Simulation summary

Calculations on Ba4IrIn [C2/c] with r2SCAN meta-GGA yield an E_f of -0.3 eV atom⁻¹. With r2SCAN meta-GGA, we obtain for the (11-1) surface of wolframite-type ScTaO4 [P2/c] an E_surf of 1.1 J m-2. Calculations on a (010) slab of monoclinic lutetium orthoborate [C2/c] with r2SCAN meta-GGA yield an E_surf of 1.0 J m-2. With r2SCAN meta-GGA, we obtain for hexagonal ScAl2 [P6_3/mmc] a volume of 18 Å³/atom. Calculations on orthorhombic trifluorosulfonium tetrafluoroborate [Pnma] with r2SCAN+rVV10 yield an E_f of -2.4 eV atom⁻¹. Experiment gives (SF3)(BF4) (phase not stated) a formation enthalpy of -2025 kJ/mol (298 K). With HSE06 hybrid DFT, we obtain for rhombohedral Cs2LiAs7 [R3m] a calculated minimum vertical gap between the valence and conduction bands of 1.62 eV. Calculations on triclinic ReTcSe2S2 [P-1] with vdW-DF-cx yield a magnetization M of 0.0 μ_B/atom. Calculations on monoclinic Ta3NbMo2C2N4 [Pm] with r2SCAN meta-GGA yield a G of 184 GPa and a Young's modulus E of 462 GPa. With time-dependent r2SCAN, we obtain for orthorhombic LiRu7N [Amm2] a main EELS peak energy (TDDFT) of 30.4 eV. Calculations on tetragonal barium molybdate(VI) (start: r²SCAN) with G0W0@r2SCAN yield a min. Eg^dir (G0W0, r2SCAN start) of 6.61 eV and a minimum direct gap minus fundamental gap from G0W0 on top of r2SCAN of 0.00 eV. Experiment gives BaMoO4 (I41/a) an optical gap of 4.3 eV (scheelite, powder, solid-state synthesis at 900 C, crystallite size 154 nm, UV-Vis absorption). With r2SCAN meta-GGA, we obtain for hexagonal ReP [P-6m2] an E_f of -0.2 eV atom⁻¹. With PBEsol, with HSE06's band energies, we obtain for wurtzite beryllium telluride (carriers: electrons) a percentage of n-type resistivity due to acoustic-phonon scattering, rounded to the nearest 5% of 40 % and an n-type density-of-states effective mass from HSE06 bands of 1.36 m_0. With BEEF-vdW, we obtain for orthorhombic LiScPt [Cmcm] an E_f of -0.8 eV atom⁻¹. Calculations on Zr2N [P42/mnm] with r2SCAN meta-GGA yield a G of 71.4 GPa and a Young's modulus E of 190 GPa. With r2SCAN meta-GGA, we obtain for rhombohedral CsSc2TaO6 [R-3] a volume of 18 Å³/atom. With Meep, on r2SCAN+U with the gap of HSE06, we obtain for triclinic Li4WO5 [P-1] a wire-grid PER at 193 nm of 37.0 dB and a WGP transmittance at 193 nm of 25 %. With r2SCAN meta-GGA, we obtain for a (111) slab of tetragonal Pd4ZnAl3 [P4/mmm] an E_surf of 1.4 J m-2. Calculations on Mg3Sc4O8 [R-3m] with r2SCAN meta-GGA (remark: the magnetic order is undecided) yield a magnetization M of 0.0 μ_B/atom. With r2SCAN meta-GGA, we obtain for trigonal Cu2AgSi3P3S3 [P31m] a G of 44 GPa and a Young's modulus E of 114 GPa. With Meep, on r2SCAN with the gap of HSE06, we obtain for monoclinic zirconium nitride fluoride [P2_1/c] a wire-grid PER at 193 nm of 28.1 dB and a WGP transmittance at 193 nm of 28 %. With r2SCAN meta-GGA, we obtain for CaMgZn2O4 [Pmn21] a G of 33 GPa and a Young's modulus E of 92 GPa. With r2SCAN meta-GGA, we obtain for orthorhombic dipotassium triselenide [Cmc2_1] an ε_elec from r2SCAN of 5.75. With r2SCAN meta-GGA, we obtain for cubic TiV2O7 [Pa-3] a volume of 16 Å³/atom. Calculations on a (010) slab of orthorhombic HoAu [Cmcm] with r2SCAN meta-GGA yield a workfunction of 3.4 eV.